Calculated properties

Task: estimate the r²SCAN+rVV10 result for the reaction Si-H + HF → Si-F + H2 of one molecule with one Si-H bond in H12Si108 model of a-Si:H with 10% H (at a 1.5 Å bond chosen as representative, where the Si under attack has one H neighbor at 1.50 Å and three Si at 2.35, 2.36 and 2.36 Å, and the leaving H is bound to 1 Si) (remark: barely checked against measurements; a learned potential made the glass; probably about 0.2 eV too low, to judge by coupled cluster on molecules).
Answer: transition-state energy above the molecule's lowest state beside the bond 1.57 eV

Q: What does HSE06-D3(BJ)//r²SCAN+rVV10 give for the etch step (*O)3Si(OH) + H2O(g) + NH3(g) → (*O)2Si(OH)2 + *OH + NH3(g) (H2O breaking the Si-O back bond, with NH3 as the proton's relay) on SiO2 (amorphous, OH surface density 4.1/nm²) (scission of the 1.62 Å bond at the Si with starting Si-O bonds of 1.59, 1.62, 1.64 and 1.65 Å, in-plane cell area 1.45 nm²) (remark: r2SCAN+rVV10 missed its lab check on barriers; one patch of a glass that a learned potential made; one site of one small amorphous model; the saddle covers only part of the step; the surface is metastable, as it has a lower form)?
A: The activation energy from the adsorbed state is 1.14 eV, the E(TS) − E(separated reactants) is -0.43 eV and the reverse barrier height measured from the adsorbed product state is 0.16 eV.

Task: estimate the HSE06-D3(BJ)//r²SCAN+rVV10 result for the reaction C6H11O* + H2O → C6H12O + OH* at a full inhibitor layer of 3-hexyne (bound by hexyne + H* → C6H11*; 2.7 per nm²) on amorphous TiO2 with 4.1 OH per 100 Å² of surface (cell footprint 1.46 nm²) (remark: r2SCAN+rVV10 missed its lab check on layers' densities and losses; one patch of a glass that a learned potential made).
Answer: activation barrier from the adsorbed state 0.98 eV, apparent barrier (transition state vs. separated reactants) 0.21 eV, final-state energy with products adsorbed, relative to reactants at infinite separation -0.07 eV, reaction energy between isolated reactants and isolated products 0.56 eV and energy of desorption of the volatile product 0.63 eV

Q: What does optB88-vdW//r²SCAN+rVV10 give for the reaction O-H* + Si3H8 → O-SiH2(SiH3)* + SiH4 on amorphous Si2N2O slab bearing NH2 (1.7 nm⁻²), OH (3.4 nm⁻²) and NH (3.4 nm⁻²) (cell footprint 1.18 nm²) (remark: r2SCAN+rVV10 missed its lab check on barriers; its edge-sharing tetrahedra may be unusually reactive; one patch of a glass that a learned potential made; the slab has a lower form)?
A: The activation barrier from the adsorbed state is 1.62 eV and the apparent barrier (transition state vs. separated reactants) is 0.90 eV.